First-principles data

Cr5Se6S2 (P-3m1) was studied in r²SCAN + spin-orbit coupling, where its Se orbital moment for magnetization along the c axis equals 0.012 μ_B and its mL(Se) with spins along the a direction equals 0.008 μ_B.
Within r²SCAN + spin-orbit coupling, V2FeAl (I4/mmm) is found to have a Fe orbital moment for magnetization along the c axis of 0.054 μ_B and a mL(Fe) with spins along the a direction of 0.054 μ_B.
BaCoAgP (P4/nmm) was studied in r²SCAN + spin-orbit coupling, where its mL(Co) with spins along the a direction equals 0.011 μ_B.
Fe8N (I4/mmm) was studied in r²SCAN + spin-orbit coupling, where its mL(N) with spins along the a direction equals -0.005 μ_B.
Within r²SCAN + spin-orbit coupling, FeIr3Al2 (P4/mmm) is found to have a Fe orbital moment for magnetization along the c axis of 0.065 μ_B and a mL(Fe) with spins along the a direction of 0.079 μ_B.
Within r²SCAN + spin-orbit coupling, ScCo4Ge2 (P4_2/mnm) is found to have a Sc orbital moment for magnetization along the c axis of -0.019 μ_B and a mL(Sc) with spins along the a direction of -0.010 μ_B.
FeNi6Rh (P-6m2) was studied in r²SCAN + spin-orbit coupling, where its Fe orbital moment for magnetization along the c axis equals 0.057 μ_B, its Rh orbital moment for magnetization along the c axis equals 0.068 μ_B, its mL(Fe) with spins along the a direction equals 0.057 μ_B and its mL(Rh) with spins along the a direction equals 0.072 μ_B.
FeCo3Al4 (P4/mmm) was studied in r²SCAN + spin-orbit coupling, where its Fe orbital moment for magnetization along the c axis equals 0.042 μ_B and its mL(Fe) with spins along the a direction equals 0.046 μ_B.
Within r²SCAN + spin-orbit coupling, Mn2Pd3O8 (C2/m) is found to have a Mn orbital moment for magnetization along [1 0 0.63] of -0.003 μ_B and a Mn orbital magnetic moment (spin quantization axis along b) of -0.002 μ_B.
Within r²SCAN + spin-orbit coupling, MnZr2N3 (Immm) is found to have a mL(Mn) with spins along the a direction of -0.003 μ_B and a Mn orbital magnetic moment (spin quantization axis along [0 1 −4]) of 0.015 μ_B.
Nb2Fe3Rh (P63/mmc) was studied in r²SCAN + spin-orbit coupling, where its Nb orbital moment for magnetization along the c axis equals -0.012 μ_B and its Fe orbital moment for magnetization along the c axis equals 0.059 μ_B.
CoPd (P4/mmm) was studied in r²SCAN + spin-orbit coupling, where its Pd orbital moment for magnetization along the c axis equals 0.037 μ_B and its mL(Pd) with spins along the a direction equals 0.031 μ_B.